aluminum phosphate (0001) [P3_121]/Y6WO12(10-11) [R-3] heterostructure by r²SCAN+rVV10 with HSE06 band edges -> Ev(AlPO4) - Ev(Y6WO12) -1.67 eV, Ec(AlPO4) - Ec(Y6WO12) 1.75 eV
two-layer SrPSe3 by r²SCAN+rVV10 (remark: this method failed a lab check: work of separation) -> reversible work of separation per unit interface area 0.227 J/m²
beryllium telluride (110) with a niobium diboride overlayer by r²SCAN with HSE06 band edges (remark: this method failed a lab check: a barrier's change between two contacts on one III–V crystal; this method failed a lab check: a barrier's change between two nitrides or other such compounds on Si or Ge) -> n-type Schottky barrier height 1.57 eV, p-type Schottky barrier height 0.839 eV
strontium selenide (100) [Fm-3m]/zirconia(111) [Fm-3m] heterostructure by r²SCAN+rVV10 with HSE06 band edges -> Ev(SrSe) - Ev(ZrO2) 2.38 eV, Ec(SrSe) - Ec(ZrO2) 0.325 eV
Fm-3m KCl(110) on F-43m LuNiSb(110), fit 3 by r²SCAN+rVV10 -> work of separation (WoS) 0.566 J/m², minimum atom–atom distance between film and substrate 2.38 Å, interface dipole potential -2.68 eV
Fm-3m BaF2(111) on P2/c YTaO4(001), fit 2 by r²SCAN+rVV10 -> work of separation (WoS) 1.09 J/m², minimum atom–atom distance between film and substrate 2.14 Å, interface dipole potential -1.53 eV
F-43m GaP(110) on Pmc21 ScAlN2(110) [wurtzite (10-10)] by r²SCAN+rVV10 with HSE06 band edges -> Ev(GaP) - Ev(ScAlN2) 1.45 eV, Ec(GaP) - Ec(ScAlN2) -0.551 eV
SrxPb1−xGeO3 (x = 0.5)/calcium stannate heterojunction, strained to NdGaO3 (001) by a dielectric-dependent hybrid+SOC -> Ev(Sr0.5Pb0.5GeO3) - Ev(CaSnO3) 1.40 eV, theoretical band gap of Sr0.5Pb0.5GeO3 1.21 eV, theoretical band gap of CaSnO3 5.32 eV
zirconium digermanide (010) [Cmcm] on top of magnesium oxide (100) [Fm-3m] by r²SCAN+rVV10 (remark: this method failed a lab check: work of separation) -> work of separation (WoS) 0.791 J/m²
lead iodide (0001) [P6_3mc] [4H polytype]/arsenic telluride (001) [C2/m] heterostructure by r²SCAN+rVV10 with HSE06 band edges -> Ev(PbI2) - Ev(As2Te3) -1.70 eV, Ec(PbI2) - Ec(As2Te3) -0.167 eV
Fm-3m Ar(110) on P2/c GdTaO4(001) by r²SCAN+rVV10 with HSE06 band edges (remark: 4f levels left out) -> Ev(Ar) - Ev(GdTaO4) -2.94 eV, Ec(Ar) - Ec(GdTaO4) 1.87 eV
B13CN in P21/m by r²SCAN+rVV10 -> magnetic moment 0.0 μB per atom
ErIr3B2 in P6/mmm, (10-11) surface by r2SCAN -> E_surf 2.0 J/m²
Al2TeO6 in P42/mnm by r2SCAN -> formation energy from the elements -2.4 eV/atom
ruthenium dioxide (110)/ML bismuth selenide contact by r²SCAN+rVV10 with HSE06 band edges (remark: this method failed a lab check: a barrier's change between two contacts, against spectra) -> p-type Schottky barrier height 0.982 eV
Fm-3m MgO(100) on P-4m2 AlInAs2(100) [zincblende (110)], fit 2 by r²SCAN+rVV10 -> work of separation (WoS) 0.469 J/m², minimum atom–atom distance between film and substrate 1.81 Å, interface dipole potential -1.69 eV